1. monoclinic hafnia [#14], La_Hf-H_i, spin magnetic moments of 1 and 0 μB in charge states -1 and -2, respectively, metastable in charge state -1: HISS (remark: one charge is never the lowest (negative U); such barriers missed their lab check, and real ones can be far lower) classical electron capture barrier at charge -1 from the configuration coordinate diagram 0.27 eV, Marcus electron-capture barrier, q = -1 0.27 eV